First-principles data

We ran r2SCAN on cobalt monoaluminide in Pm-3m (in shear on (123) along [11-1], other stresses relaxed) (remark: run without spin, though a magnetic state lies lower at the highest stress) and found that its min. Co-Co distance at max. stress (neighbors defined at zero strain) is 2.6 Å, its longest Co–Co bond length at peak stress (bonds as defined in the unstrained crystal) is 3.23 Å, its min. Al-Al distance at max. stress (neighbors defined at zero strain) is 2.6 Å, its longest Al–Al bond length at peak stress (bonds as defined in the unstrained crystal) is 3.23 Å, its shortest interatomic distance d(Co–Al) at the highest stress for pairs that were neighbours before straining is 2.42 Å and its longest Co-Al distance at maximum stress among pairs that are neighbours in the undeformed lattice is 2.70 Å.
We ran HSE06 on S on N's site next to interstitial H in BN in F-43m (charge +1, spin 1/2, about Cs symmetry, nucleus: B with 1 H at 1.34 Å, 2 N at 1.46 Å and 1 S at 1.72 Å, with the most spin) (remark: this charge is never the stable one; in a test radical the isotropic part was over 25% off the all-electron value) and found that its boron-11 hyperfine tensor eigenvalue closest to zero is 7.54 MHz, its intermediate-magnitude principal value of the ¹¹B hyperfine tensor is 10.5 MHz, its ¹¹B hyperfine tensor eigenvalue of largest magnitude is 142 MHz and its core polarisation term of the ¹¹B isotropic HFCC is -66.9 MHz.
When the reaction Ir(CH2CHCHCH2)(Cp)* → Ir(CH2CHCCH2)(Cp)* + H* on Ir(211) precovered with 7.7 O per nm² (1.82 nm² cell) is calculated with RPBE//rev-vdW-DF2 (remark: the barrier may be too high, as the path starts above the reactants' lowest state; the reactant is unbound in this method, so this means little), the activation barrier relative to the adsorbed reactant is 1.38 eV.
We ran PBEsol on HSE06 geometries on O-site Cl paired with Al-site C in sapphire (aluminum(III) oxide) (charge +1, spin 1/2, about C1 symmetry, nucleus: Al with 6 O at 1.85 to 2.17 Å, 2.8 Å from the atom with the most spin) (remark: the isotropic part lacks core polarization) and found that its ²⁷Al isotropic hyperfine coupling constant is 14.8 MHz and its ²⁷Al dipolar hyperfine coupling b (A∥ = a_iso + 2b) is 1.29 MHz.
We ran r2SCAN ΔSCF on Zr-site Sc paired with Zr-site Hf in monoclinic zirconium(IV) oxide (charge -1, atom: O with 2 Zr at 2.13 to 2.24 Å, 1 Hf at 2.20 Å and 1 Sc at 2.21 Å, 2.2 Å from the defect) (remark: such values missed their lab check) and found that its O 1s XPS chemical shift vs. the equivalent site in the defect-free crystal is -0.38 eV, its O 1s binding energy minus its site-averaged value in the defect-free lattice is -0.15 eV, its O 1s initial-state CLS vs. the equivalent site in defect-free bulk is -0.41 eV and its screening contribution to the O 1s binding-energy shift with respect to the corresponding site in the pristine crystal is 0.03 eV.
We ran r2SCAN on an O atom (neighbours In at 2.08 Å (which has 5 O), In at 2.13 Å (5 O), In at 2.15 Å (6 O), In at 2.46 Å (6 O); 3.92 Å from the defect) at interstitial H (charge -1; as H on metal; nearest metals In at 2.1 Å, In at 2.2 Å, In at 2.4 Å, In at 2.5 Å and In at 3.2 Å) in amorphous In2O3 (a-In2O3) (remark: such values missed their lab check; a learned potential made the glass; usually not the lowest form at this charge; includes a lasting rearrangement of the glass) and found that its ¹⁷O quadrupole coupling C_Q (eQV_zz/h) is 3.14 MHz and its quadrupole asymmetry parameter η is 0.53.
When the band of the bend of OH bonded to two Hf (the 3rd highest in wavenumber of 3 such; 2 modes per cell) at the reacting site after the step N-H* + HfCl4 → N-HfCl3* + HCl on monoclinic HfO2(001) surface after amination, with 3.8 bridging NH2 per nm² and 3.8 bridging OH per nm² (1.1 nm² cell) is calculated with r2SCAN+rVV10 (remark: not checked against measurements; the product may have lower forms), the infrared band strength per cell for out-of-plane polarisation is 29 km/mol.
We ran r2SCAN on a Zn atom (bonded to 4 O; 2.85 Å from the defect) at an O vacancy with one H 2.2 Å away (charge -1; as H on metal; the missing O was bonded to 1 In and 3 Zn; the metals nearest to the vacant site are Zn at 1.6 Å, In at 1.9 Å, Zn at 2.1 Å, Zn at 2.2 Å and Zn at 3.2 Å) in amorphous ternary oxide containing indium and zinc in a mole ratio of 1 to 3 (remark: such values missed their lab check; a learned potential made the glass; the structure isn't a minimum in HSE06; it may ionize in a larger cell; metals trap two of the electrons, and in HSE06 such forms are almost never as stable as charge +1) and found that its ⁶⁷Zn quadrupole coupling constant (C_Q) is 28.9 MHz and its quadrupole asymmetry parameter η is 0.73.
When YMg2Cu9 in P63/mmc (r2SCAN structure) is calculated with LAK, the ρ₀λ product along a (constant mean free path approximation) is 19.8 ×10⁻¹⁶ Ω m², the ρ₀λ product along c (constant mean free path approximation) is 7.79 ×10⁻¹⁶ Ω m² and the ρ·λ (constant-MFP model, with ρ taken as 3/Tr σ) is 13.1 ×10⁻¹⁶ Ω m².
When Si-site Cu in sinoite (disilicon dinitride oxide) (net spin 2 μB at charge -1 and 1 μB at charge -2) is calculated with r2SCAN (remark: from an extrapolated curve; such barriers missed their lab check, and real ones can be far lower), the classical activation energy for hole capture at charge -2, from the CC diagram is 1.51 eV.
When La-site Zr paired with O-site N in A-type lanthanum sesquioxide (charge +1, spin 1/2, on the O site with 6 La at a mean 2.73 Å, about C1 symmetry, nucleus: La with 6 O at 2.35 to 2.72 Å and 1 N at 2.76 Å, 2.76 Å from the atom with the most spin) is calculated with PBEsol on HSE06 geometries (remark: this charge is never the stable one), the ∫(ρ↑ − ρ↓) dV over the atom's Voronoi cell is -0.002 electrons.
When an F atom (bonded to Xe) of intact adsorbed XeF2 on pristine MgO (100) facet (coverage 0.71 per nm²) is calculated with r2SCAN+rVV10 (remark: at best metastable, as a reacted form is lower), the bond length d(F-Xe) is 1.99 Å and the height h above the top non-H atom of the adsorbate-free slab is 4.1 Å.
When the surface reaction Ta(CH3)NCl2(ads) → Ta(CH3)Cl2(ads) + N(ads) on ε-TaN(10-11) with N termination is calculated with optB88-vdW//rev-vdW-DF2 (remark: the same calculation in rev-vdW-DF2 missed its lab check; the saddle has no imaginary mode on a rigid slab), the activation barrier relative to the adsorbed reactant is 1.19 eV.
When substitutional N on an O site near the amorphous Al2O3/amorphous InGaZnO4 interface (1.8 Å into the amorphous InGaZnO4 from interface 2, at a site bonded to 2 In + 2 Zn) is calculated with HSE06 (remark: one site in one model; a metastable level; includes a wider rearrangement of the stack; not converged with the cell's size; this method missed its lab check), the +2/+1 trap level above the valence band edge of amorphous InGaZnO4 is 1.55 eV, the Ec − E(+2/+1), amorphous InGaZnO4 is 1.07 eV, the +2/+1 trap level above the valence band edge of amorphous Al2O3 is 1.44 eV and the Ec − E(+2/+1), amorphous Al2O3 is 4.00 eV.
When 2H-MoS2 (P63/mmc) with Br on 1% of the S sites (3.7×10²⁰ cm⁻³) (bulk layered crystal, periodic array of neutral dopants, at the undoped r2SCAN+rVV10 lattice, site symmetry m) is calculated with r2SCAN+rVV10 (remark: not checked against measurements; another form is close in energy, and other methods may prefer it), the average relative change in lattice parameter for an unconstrained cell is 0.108 %, the lattice strain Δc/c₀ at zero stress is 0.191 %, the stress-free strain perpendicular to c is 0.066 %, the linear lattice strain per unit dopant concentration is 2.92 Å3 and the calculated strain-induced band-gap shift (dopant lattice strain only) is 0.009 eV.
We ran r2SCAN on Zn2SnO4 (P4122) with 25% of the Sn sites occupied by Zr (3.1×10²¹ cm⁻³) (periodic array of neutral dopants, at the undoped r2SCAN lattice, no spin-orbit coupling) (remark: not checked against measurements) and found that its calculated band gap Eg of the undoped host is 2.006 eV and its calculated occupied–unoccupied gap of the doped cell on the sampled k-grid is 2.312 eV.
We ran r2SCAN+rVV10 on (La, Ce)-codoped Hf0.5Zr0.5O2 in the antipolar Pbca structure (6.25% and 3.12% cation substitution, respectively, with compensating vacancies at 1.56% of O sites) (stress-free, one quasi-random Zr15Hf14La2CeO63 cell) (remark: not checked against measurements) and found that its smallest pseudocubic lattice constant is 5.056 Å, its median of the three pseudocubic lattice parameters is 5.135 Å and its largest pseudocubic lattice parameter is 5.275 Å.
When the etch step (*Ge)(*GeH)2GeI + HI(g) → (*GeH)2GeI2 + *GeH (HI breaking the Ge-Ge back bond) on Ge(110), with one H on each top Ge atom (1.36 nm² cell) is calculated with RPBE//r2SCAN+rVV10 (remark: r2SCAN+rVV10 missed its lab check on barriers; other bonds change too), the activation energy from the adsorbed state is 1.96 eV, the transition state energy ETS referenced to the free reactants is 2.02 eV, the reverse barrier is 1.93 eV and the Ea,overall (largest value of later-state energy minus earlier-state energy) is 2.02 eV.
When the product complex of the gas-phase protolysis Ta((CH3)3CN)(N(CH3)2)3 + CH3OH → Ta((CH3)3CN)(N(CH3)2)2(CH3O) + HN(CH3)2 (singlet) is calculated with ωB97X-D3(BJ), the ΔS(298 K, 1 bar) relative to separated reactants is -170.8 J/(mol K) and the Hirshfeld group charge Q of the atoms originating from the first reactant is 0.11 e.
We ran HSE06 on Zn-site Ni in cubic zinc telluride (in its lowest form at each charge) (remark: not checked against measurements) and found that its (0/-1) charge transition level above the VBM at -1.5% hydrostatic volume change is 1.009 eV, its (0/-1) charge transition level above the VBM at +1.5% hydrostatic volume change is 1.050 eV, its (0/-1) transition level above the valence band maximum under -2% biaxial (001) in-plane strain, for the lowest-energy orientation is 0.954 eV, its (0/-1) transition level above the valence band maximum under +2% biaxial (001) in-plane strain, for the lowest-energy orientation is 0.966 eV, its defect level E(0/-1) − Ev in the most stable orientation, uniaxially stressed along [110] to -1% strain is 0.979 eV and its defect level E(0/-1) − Ev in the most stable orientation, uniaxially stressed along [110] to +1% strain is 1.025 eV.
When N-site S paired with N-site O in wurtzite aluminium nitride in P63mc (charge +1, spin 1/2, about C1 symmetry, nucleus: Al with 2 N at 1.86 to 1.87 Å, 1 O at 1.97 Å and 1 S at 2.28 Å, with the most spin) is calculated with DD-PBE0 on HSE06 geometries (remark: this charge is never the stable one), the ∫(ρ↑ − ρ↓) dV over the atom's Voronoi cell is 0.307 electrons.
When a surface Al atom (bonded to 8 Al, and to 2 O of the adsorbate; 0.2 Å above the adsorbate-free surface's top heavy atom) beside reacted dicobalt hexacarbonyl tert-butylacetylene (rearranged) on pristine Al(111) (coverage 0.91 per nm²) is calculated with r2SCAN+rVV10 (remark: other products may be lower), the d_min(Al–Al) is 2.77 Å, the maximum bond distance r_max(Al–Al) is 3.00 Å, the shortest Al–O_ads bond distance is 1.93 Å and the largest Al(surface)–O(adsorbate) bond distance is 1.97 Å.
When the gas-phase ion-pair formation e⁻ + MoO(NMe2) → MoO⁻ + NMe2⁺ (rearranged) + e⁻ is calculated with PBE0-D3(BJ)//ωB97X-D3(BJ) (remark: not checked against measurements; a ground state's spin is unsure), the 0 K thermochemical limit for the reaction is 8.48 eV.
When a regular Si atom (as a self-trapping site) near the interface of HfO2/nitrided SiO2 on Si(001) (1.1 Å into the amorphous SiO2 from interface 3, the second interface of SiO2 with HfO2, at a site bonded to 2 N + 2 O) is calculated with HSE06 (remark: one site in one model), the net spin moment of the cell at charge 0 is 0.00 μ_B.